Simulation summary

DFT-r2SCAN predicts that TiGeO4 (space group I-4, No. 82) has a r2SCAN high-frequency relative permittivity of 2.64.